Calculated properties

Al₂LaSi₂ in P3̄m1, (0001)-oriented surface
functional: r2SCAN
surface energy σ: 0.91 J/m2